Calculated properties

We ran RPBE-D3//r²SCAN+rVV10 on MeCHO adsorbed on amorphous SiO2 with 4.1 Si-CH3 per nm² (coverage 0.69 per nm², reacted: C3H7O (with CH3 from the surface, on Si)) (remark: not checked against measurements; one small patch, and a learned potential made the glass; other products may be lower) and found that its adsorption energy with surface reaction, referenced to the gas-phase molecule (exothermic negative) is -1.62 eV.
When adsorbed Cl2 on Si(111):H with every surface Si site bearing one H (coverage 0.87 per nm², reacted: split into 2 × Cl (on Si), 1 Cl-Cl bond opened) is calculated with HSE06-D3//r²SCAN+rVV10 (remark: not checked against measurements; other products may be lower), the adsorption energy with surface reaction, referenced to the gas-phase molecule (exothermic negative) is -2.54 eV.
We ran RPBE-D3//r²SCAN+rVV10 on atomic N adsorbed on 4H-SiC(0001), with one H on each top Si atom (coverage 1.02 per nm², reacted: NH (with H from the surface, on Si)) (remark: not checked against measurements; other products may be lower) and found that its adsorption energy with surface reaction, referenced to the gas-phase molecule (exothermic negative) is -3.71 eV.
When the SiH2 adsorption complex on clean Mo(110) (coverage 0.89 per nm², reacted: split into SiH (on Mo) and H (on Mo), 1 Si-H bond opened) is calculated with rev-vdW-DF2 (remark: the same calculation in r2SCAN+rVV10 missed its lab check; other products may be lower), the adsorption energy with surface reaction, referenced to the gas-phase molecule (exothermic negative) is -4.53 eV.
When SiCl4 precursor or reactant on an unpassivated α-Al2O3(0001) surface (coverage 0.73 per nm², reacted: split into SiCl3 (on Al and O) and Cl (on Al), 1 Si-Cl bond opened) is calculated with RPBE-D3//r²SCAN+rVV10 (remark: not checked against measurements; other products may be lower), the adsorption energy with surface reaction, referenced to the gas-phase molecule (exothermic negative) is -2.02 eV.
We ran r²SCAN+rVV10 on B2H6 on p(2×2)-O/Ru(0001), 0.25 ML O in hcp hollows (coverage 0.99 per nm², reacted: split into B2H5 (on Ru) and H (on Ru), 2 B-H bonds opened) (remark: not checked against measurements; other products may be lower) and found that its adsorption energy with surface reaction, referenced to the gas-phase molecule (exothermic negative) is -2.03 eV.
We ran RPBE-D3//r²SCAN+rVV10 on HfI4 on fluorinated m-HfO2(-111), surface F density 18.3 × 10¹⁴ cm⁻² (coverage 0.76 per nm², reacted: split into HfI3 (on F) and I (on Hf), 1 Hf-I bond opened) (remark: not checked against measurements; the surface is metastable, as it has a lower form; other products may be lower) and found that its adsorption energy with surface reaction, referenced to the gas-phase molecule (exothermic negative) is -0.75 eV.
When CoCp(CO)2 adsorbed on bare W(110) (coverage 0.88 per nm², reacted: split into CoC6H5O (on W) and CO (on W), 1 Co-C bond opened) is calculated with r²SCAN+rVV10 (remark: this method missed its lab check; other products may be lower), the adsorption energy with surface reaction, referenced to the gas-phase molecule (exothermic negative) is -5.15 eV.
We ran HSE06-D3//r²SCAN+rVV10 on atomic H adsorbed on Ge(100)-(2×1), with one OH and one H on each dimer, and every OH on the same side of the row (coverage 0.78 per nm², reacted: OH2 (with OH from the surface, unbound)) (remark: not checked against measurements; other products may be lower) and found that its adsorption energy with surface reaction, referenced to the gas-phase molecule (exothermic negative) is -1.89 eV.
When CF3COOH on H-terminated Si0.5Ge0.5(100)-(2×1), with one H per dimer atom (coverage 0.82 per nm², reacted: C2H2O2F3 (with H from the surface, on Si)) is calculated with HSE06-D3//r²SCAN+rVV10 (remark: not checked against measurements; one random arrangement of the alloy; other products may be lower), the adsorption energy with surface reaction, referenced to the gas-phase molecule (exothermic negative) is -1.54 eV.